Simulation summary

Q: What does r2SCAN+rVV10 on r2SCAN geometries give for cleavage through a sheet of In on Au sites in the (111) plane of Au (Fm-3m) (3.39 In per nm² or 1 per 4 primitive cells of the plane, neutral cell, cut between atomic planes 2.38 Å apart) (remark: the same calculation in r2SCAN missed its lab check)?
A: The segregation energy per In atom from the bulk to the relaxed fracture surface (negative for an embrittler) is -0.60 eV and the relative shift of the relaxed separation work from the pure-crystal value is -13.4 %.